First-principles data

crystal; space group; case; method; result
ZrHfGe4Si2O16; C2/m; under biaxial strain of -2.25% in the (001) plane, other dimensions fixed; HSE06@PBE; calculated direct gap E_g,dir 3.900 eV
AlGaIn2O6; R3; -; MACE-MPA-0 (machine-learned potential); "Hill shear modulus 81.32 GPa; VRH-averaged elastic modulus E 210.1 GPa; elastic tensor component C11 320.3 GPa; elastic tensor component C12 146.0 GPa; elastic tensor component C13 91.98 GPa; elastic tensor component C33 241.4 GPa"
Mo2Hf2C3; R3m; +3% isotropic strain within the (11-20) plane; PBE; "electronic DOS in a window of about ±0.2 eV centered on the Fermi energy 0.616 states/eV per atom; E_strained − E_unstrained 27.86 meV atom⁻¹; mean in-plane stress σ_∥ (positive = tensile) 11.29 GPa"
VInHg2As4; I-4; fixed Cd2InVAs4 cell; PBE; "mean distance to the closest neighbouring atom 2.491 angstrom; mean distance between the mercury site and the 4 closest atoms 2.704 angstrom"
AlCo2CuO4; C2/m; -; PBE; atomic volume 10.3 Å³/atom
Zn4Cd2PbSnTe8; Pm; -; PBE+D3(BJ); calculated electronic band gap 0.91 eV
Sc5In2N7; C2/m; C2/m order with 38% unlike pairs; PET-OMat-S (machine-learned potential); "Hill shear modulus 117.0 GPa; VRH-averaged elastic modulus E 288.7 GPa"
Pb5C3Ge2; P3m1; -; rev-vdW-DF2; "a 3.723 angstrom; cell length c 19.52 angstrom; mass per unit volume 8.629 g/cc; mean distance to the closest neighbouring atom 2.486 angstrom; minimum first-shell coordination distance d_min of Pb 2.292 angstrom; maximum distance from Pb to its first-shell neighbors 3.015 angstrom"